[r2SCAN] initially clean asymmetric-dimer Ge(100)-p(2×2) with HBr added to a coverage of 3.1 × 10¹⁴ cm⁻², recoil ejection of Br from the surface, topmost Br, bonded to 1 surface Ge atom, initial velocity along the outward normal, 1.28 nm² supercell, T = 0 K (remark: Bader's method divides the host's own bonds unreliably): mean Bader charge on the bonded Ge neighbors before the kick = 0.36 e